Calculated properties

Q: What does DFT (LDA) give for IrRhNi2Al4 [P4/mmm]?
A: The density of states within about 0.4 eV of the Fermi level is 0.399 states/eV per atom.